Calculated properties

r2SCAN meta-GGA predicts that an O atom (bonded to 1 Ga and 3 Zn; 3.76 Å from the defect) at interstitial H (charge -1; as a hydroxyl; nearest metals In at 2.5 Å, In at 2.5 Å, In at 2.7 Å, Zn at 2.8 Å and Zn at 2.8 Å) in melt-quenched amorphous InGaZnO4 (quench rate 3 K/ps) (remark: such values missed their lab check; a learned potential made the glass; it may ionize in a larger cell; metals trap two of the electrons, and in HSE06 such forms are almost never as stable as charge +1; includes a lasting rearrangement of the glass) has a quadrupole coupling C_Q of ¹⁷O of 2.54 MHz and a field-gradient asymmetry η of 0.76. DFT (PBEsol) gives the band of the rock of CH3 bonded to C (the 2nd highest in wavenumber of 3 such; 3 modes per cell) at the reacting site before the step O-H* + O-Hf(NEtMe)3* → (O)2Hf(NEtMe)2* + HNEtMe (earlier: Hf(NEtMe)4 binds at O-H and loses NEtMe as HNEtMe) on amorphous SiO2 surface with 4.1 OH groups per nm² (1.5 nm² cell) (remark: not checked against measurements; one small patch, and a learned potential made the glass; rough, from few k-points) an infrared intensity (per cell, summed over both in-plane directions) of 63 km/mol. LAK predicts that pararammelsbergite (NiAs2) (r2SCAN structure, axes a < b < c) has a ballistic conductance per area (across the (001) plane) of 0.115 ×10¹⁵ S/m², a ballistic conductance per area (across the (100) plane) of 0.0958 ×10¹⁵ S/m², a ballistic conductance per area (across the (010) plane) of 0.0996 ×10¹⁵ S/m², a ballistic conductance per area (across the (110) plane) of 0.0996 ×10¹⁵ S/m², a ballistic conductance per area (across the (101) plane) of 0.102 ×10¹⁵ S/m² and a ballistic conductance per area (across the (011) plane) of 0.110 ×10¹⁵ S/m². r2SCAN ΔSCF gives an In atom (neighbours O at 2.14, 2.19, 2.19, 2.21 and 2.28 Å; H at 1.82 Å; nearest metal Ga at 3.12 Å; 1.82 Å from the defect) at interstitial H (charge -1; as H on metal; nearest metals In at 1.8 Å, In at 2.1 Å, In at 2.9 Å, In at 2.9 Å and In at 3.2 Å) in amorphous In-Ga-Zn oxide (In:Ga:Zn = 10:1:1) (remark: not checked against measurements; a learned potential made the glass; usually not the lowest form at this charge; without the cell's charged background, about 0.2 eV higher per unit of positive charge) a core-level In 3d binding-energy shift (relative to its element's mean in the defect-free film) of -0.17 eV.